Computed values

hybrid DFT (HSE06) run on tetragonal Ti2VAu (#131), neutral Ti vacancy (Vac_Ti), 32-site supercell, all Δμ = 0 relative to the elemental phases (remark: doubtful: it includes the strain energy of another functional's geometry) finished: E_form = -0.18 eV